Calculated properties

Au4Pt3Sr2 [No. 69] | DFT-r2SCAN | average Bader volume per Sr atom: 16.5 Å^3 | average Bader volume per Pt atom: 19.7 Å^3 | average Bader volume per Au atom: 22.3 Å^3